First-principles data

Ti₂HfN₂ [Immm, orthorhombic], at 2.5 gigapascals / DFT-PBEsol (remark: without LO-TO splitting) / highest zone-center phonon frequency: 634 cm⁻¹
CrAs2 [P-6m2] / DFT-r2SCAN / lowest optical phonon at the zone centre (negative if imaginary): 171.0 cm⁻¹